## PdCoSi2 (Pmc21)
SevenNet-l3i5 (machine-learned potential) results
softest optical mode frequency at q = 0 (negative if unstable): 75.89 cm-1

## Sn₅Si₃ (P4̄3m)
DFT (LDA) results
softest optical mode frequency at q = 0 (negative if unstable): 56.41 cm-1

## 1T-HfSe2 (P-3m1), -4.5% biaxial strain in the (0001) plane
optB86b-vdW results
softest optical mode frequency at q = 0 (negative if unstable): 111.0 cm-1

## ScGa5N6 (Cm)
MACE-MPA-0 (machine-learned potential) results
softest optical mode frequency at q = 0 (negative if unstable): 122.0 cm-1

## Co₂WCrO₈ (P2)
SevenNet-l3i5 (machine-learned potential) results
softest optical mode frequency at q = 0 (negative if unstable): 118.6 cm-1

## PbZn₄S₄Se (R3m)
MACE-MPA-0 (machine-learned potential) results
softest optical mode frequency at q = 0 (negative if unstable): 14.20 cm-1

## Nb₂C (P3̄m1), +1% (0001) biaxial strain, out-of-plane dimension fixed
DFT (r2SCAN) results
softest optical mode frequency at q = 0 (negative if unstable): 150.1 cm-1

## tausonite (SrTiO₃), +1% uniaxial strain parallel to [001]
DFT-PBE results
softest optical mode frequency at q = 0 (negative if unstable): -178.4 cm-1
mean clamped-ion dielectric constant: 6.347
experiment: unstrained SrTiO3 (Pm-3m): electronic permittivity 6.1 (from refractive index squared)

## CuAu-ordered Ga₂SbAs
PET-OMat-S (machine-learned potential) results
softest optical mode frequency at q = 0 (negative if unstable): 64.21 cm-1

## MgCuMn4O8 (F-43m)
CHGNet 0.3.0 (machine-learned potential) results
softest optical mode frequency at q = 0 (negative if unstable): -513.0 cm-1

## CdI2-type SnSe₂, -2.25% uniaxial strain parallel to [0001]
MACE-MPA-0+D3(BJ) (machine-learned potential) results
softest optical mode frequency at q = 0 (negative if unstable): 119.9 cm-1

## CuO (P4₂/mmc), +1.2% uniaxial strain parallel to [001]
CHGNet 0.3.0 (machine-learned potential) results
softest optical mode frequency at q = 0 (negative if unstable): 127.7 cm-1

## Ge₃Si (P6₃mc), shear strain of +4.5% between the [0001] and [11̄00] directions
PET-MAD-S 1.6 (machine-learned potential) results
softest optical mode frequency at q = 0 (negative if unstable): 53.37 cm-1

## PtPdIr₂Si₄ (Pm)
MACE-MPA-0 (machine-learned potential) results
softest optical mode frequency at q = 0 (negative if unstable): 61.86 cm-1

## LiAg₃O₂ (R3̄m)
MACE-MPA-0 (machine-learned potential) results
softest optical mode frequency at q = 0 (negative if unstable): 58.40 cm-1

## TiGeC2 (P63mc)
PET-OMat-S (machine-learned potential) results
softest optical mode frequency at q = 0 (negative if unstable): 80.24 cm-1

## AuCu3-type ScIn3 (Pm-3m)
DFT-PBE results
softest optical mode frequency at q = 0 (negative if unstable): 84.41 cm-1

## Cd2Hg2S3Se (R3m)
Stillinger-Weber (force field) results
softest optical mode frequency at q = 0 (negative if unstable): 41.39 cm-1

## Ga2AsCl (Pmn21)
PET-MAD-S 1.6 (machine-learned potential) results
softest optical mode frequency at q = 0 (negative if unstable): 46.16 cm-1

## TiWCo6 (P4/mmm)
PET-OMat-S (machine-learned potential) results
softest optical mode frequency at q = 0 (negative if unstable): 134.9 cm-1

## Sc₅GaN₆ (P4/mmm), using the Sc₅InN₆ cell parameters
PET-OMat-S+D3(BJ) (machine-learned potential) results
softest optical mode frequency at q = 0 (negative if unstable): -88.46 cm-1

## NaBiTe₂ (P4/mmm)
DFT-PBE results
softest optical mode frequency at q = 0 (negative if unstable): -94.26 cm-1

## InGaO₃ (R3c)
DFT-PBEsol results
softest optical mode frequency at q = 0 (negative if unstable): 133.7 cm-1
mean clamped-ion dielectric constant: 4.783
isotropically averaged refractive index n(λ → ∞): 2.187

## hexagonal CdSe
PW91 results
softest optical mode frequency at q = 0 (negative if unstable): 32.77 cm-1

## wurtzite AlSb
DFT-PBE results
softest optical mode frequency at q = 0 (negative if unstable): 47.44 cm-1

## β-Si3N4 (P63/m)
PET-MAD-S 1.6 (machine-learned potential) results
softest optical mode frequency at q = 0 (negative if unstable): 179.3 cm-1

## cubic TaC, -3% (001) biaxial strain, out-of-plane dimension fixed
PET-OMat-S (machine-learned potential) results
softest optical mode frequency at q = 0 (negative if unstable): 491.1 cm-1

## RhAl2Ni (P3m1)
PET-OMat-S (machine-learned potential) results
softest optical mode frequency at q = 0 (negative if unstable): 97.40 cm-1

## RhHgPb₄ (I422)
PET-OMAD-S (machine-learned potential) results
softest optical mode frequency at q = 0 (negative if unstable): 17.68 cm-1

## TaWS₄, atomically thin sheet, uniaxial strain εyy = +1.5%, y in-plane and ⊥ shortest lattice vector
DFT-PBEsol results
softest optical mode frequency at q = 0 (negative if unstable): 111.2 cm-1

## Sc₃Ga₂AlN₆ (Cm), (100) in-plane biaxial strain of +0.8%
DFT-PBE results
softest optical mode frequency at q = 0 (negative if unstable): 110.7 cm-1
mean clamped-ion dielectric constant: 6.376
isotropically averaged refractive index n(λ → ∞): 2.525

## HfTa₃C₂N₂ (P3m1)
SevenNet-l3i5 (machine-learned potential) results
softest optical mode frequency at q = 0 (negative if unstable): 51.13 cm-1